DFT results

1. Ta12O29 (space group C2/m): r2SCAN rms atomic displacement of tantalum per Cartesian direction at 298 K 0.059 Å, rms atomic displacement of oxygen per Cartesian direction at 298 K 0.087 Å
2. Ca2SrSe3 (space group P-3m1): r²SCAN+rVV10 rms atomic displacement of strontium per Cartesian direction at 298 K 0.091 Å, rms atomic displacement of calcium per Cartesian direction at 298 K 0.095 Å, rms atomic displacement of selenium per Cartesian direction at 298 K 0.091 Å
3. Al2FeO4 (space group I41/amd): r²SCAN+U rms atomic displacement of iron per Cartesian direction at 298 K 0.074 Å, rms atomic displacement of aluminum per Cartesian direction at 298 K 0.061 Å, rms atomic displacement of oxygen per Cartesian direction at 298 K 0.065 Å
4. beta′-ZnAg: r2SCAN rms atomic displacement of silver per Cartesian direction at 298 K 0.124 Å, rms atomic displacement of zinc per Cartesian direction at 298 K 0.128 Å
5. RhMn4S8 (space group C2/m): r2SCAN rms atomic displacement of manganese per Cartesian direction at 298 K 0.087 Å, rms atomic displacement of rhodium per Cartesian direction at 298 K 0.075 Å, rms atomic displacement of sulfur per Cartesian direction at 298 K 0.086 Å
6. NaYPO4F (space group C2/m): r2SCAN rms atomic displacement of sodium per Cartesian direction at 298 K 0.149 Å, rms atomic displacement of yttrium per Cartesian direction at 298 K 0.066 Å, rms atomic displacement of phosphorus per Cartesian direction at 298 K 0.065 Å, rms atomic displacement of oxygen per Cartesian direction at 298 K 0.098 Å, rms atomic displacement of fluorine per Cartesian direction at 298 K 0.103 Å
7. Be3N2 (space group Ia-3): r2SCAN rms atomic displacement of beryllium per Cartesian direction at 298 K 0.065 Å, rms atomic displacement of nitrogen per Cartesian direction at 298 K 0.053 Å
8. MnZrTe3 (space group P21/m): r²SCAN+rVV10 rms atomic displacement of manganese per Cartesian direction at 298 K 0.118 Å, rms atomic displacement of zirconium per Cartesian direction at 298 K 0.083 Å, rms atomic displacement of tellurium per Cartesian direction at 298 K 0.094 Å
9. Al3Tm (space group Pm-3m): r2SCAN rms atomic displacement of thulium per Cartesian direction at 298 K 0.062 Å, rms atomic displacement of aluminum per Cartesian direction at 298 K 0.084 Å
10. SrNiIn4 (space group Cmcm): r2SCAN rms atomic displacement of strontium per Cartesian direction at 298 K 0.100 Å, rms atomic displacement of nickel per Cartesian direction at 298 K 0.096 Å, rms atomic displacement of indium per Cartesian direction at 298 K 0.109 Å
11. Sn3Ca4GeN8 (space group R-3m): r2SCAN rms atomic displacement of calcium per Cartesian direction at 298 K 0.070 Å, rms atomic displacement of tin per Cartesian direction at 298 K 0.057 Å, rms atomic displacement of germanium per Cartesian direction at 298 K 0.079 Å, rms atomic displacement of nitrogen per Cartesian direction at 298 K 0.070 Å
12. 1H-CaAlSi (space group P-6m2): r2SCAN rms atomic displacement of calcium per Cartesian direction at 298 K 0.100 Å, rms atomic displacement of aluminum per Cartesian direction at 298 K 0.127 Å, rms atomic displacement of silicon per Cartesian direction at 298 K 0.100 Å
13. MgP2 (space group Cmce): r2SCAN rms atomic displacement of magnesium per Cartesian direction at 298 K 0.106 Å, rms atomic displacement of phosphorus per Cartesian direction at 298 K 0.090 Å
14. Li2ZnSiO4 (space group P21/c): r2SCAN rms atomic displacement of lithium per Cartesian direction at 298 K 0.105 Å, rms atomic displacement of zinc per Cartesian direction at 298 K 0.082 Å, rms atomic displacement of silicon per Cartesian direction at 298 K 0.067 Å, rms atomic displacement of oxygen per Cartesian direction at 298 K 0.084 Å
15. Cr3AgO8 (space group C2/m): r²SCAN+U rms atomic displacement of silver per Cartesian direction at 298 K 0.117 Å, rms atomic displacement of chromium per Cartesian direction at 298 K 0.080 Å, rms atomic displacement of oxygen per Cartesian direction at 298 K 0.110 Å
16. MnP2O6 (space group C2/c): r²SCAN+U rms atomic displacement of manganese per Cartesian direction at 298 K 0.088 Å, rms atomic displacement of phosphorus per Cartesian direction at 298 K 0.079 Å, rms atomic displacement of oxygen per Cartesian direction at 298 K 0.104 Å
17. Cu2ZnTiS4 (space group I-42m): r2SCAN rms atomic displacement of copper per Cartesian direction at 298 K 0.129 Å, rms atomic displacement of zinc per Cartesian direction at 298 K 0.117 Å, rms atomic displacement of titanium per Cartesian direction at 298 K 0.094 Å, rms atomic displacement of sulfur per Cartesian direction at 298 K 0.103 Å
18. ordered Ba0.25Sr0.75S (space group Cmmm): r²SCAN+rVV10 rms atomic displacement of barium per Cartesian direction at 298 K 0.091 Å, rms atomic displacement of strontium per Cartesian direction at 298 K 0.093 Å, rms atomic displacement of sulfur per Cartesian direction at 298 K 0.096 Å
19. Sc2Ba3O6 (space group I4/mmm): r2SCAN rms atomic displacement of barium per Cartesian direction at 298 K 0.083 Å, rms atomic displacement of scandium per Cartesian direction at 298 K 0.069 Å, rms atomic displacement of oxygen per Cartesian direction at 298 K 0.100 Å
20. Pt2Y5O12 (space group C2/m): r2SCAN rms atomic displacement of yttrium per Cartesian direction at 298 K 0.064 Å, rms atomic displacement of platinum per Cartesian direction at 298 K 0.053 Å, rms atomic displacement of oxygen per Cartesian direction at 298 K 0.075 Å
21. rutile-type IrO2: r2SCAN rms atomic displacement of iridium per Cartesian direction at 298 K 0.042 Å, rms atomic displacement of oxygen per Cartesian direction at 298 K 0.063 Å
22. PtK2H4 (space group P42/mnm): r2SCAN rms atomic displacement of potassium per Cartesian direction at 298 K 0.160 Å, rms atomic displacement of platinum per Cartesian direction at 298 K 0.134 Å, rms atomic displacement of hydrogen per Cartesian direction at 298 K 0.206 Å
23. Ga4CO4 (space group Cmc21): r2SCAN rms atomic displacement of gallium per Cartesian direction at 298 K 0.070 Å, rms atomic displacement of carbon per Cartesian direction at 298 K 0.071 Å, rms atomic displacement of oxygen per Cartesian direction at 298 K 0.089 Å
24. rock salt EuTe (space group Fm-3m): r²SCAN+rVV10 rms atomic displacement of europium per Cartesian direction at 298 K 0.105 Å, rms atomic displacement of tellurium per Cartesian direction at 298 K 0.101 Å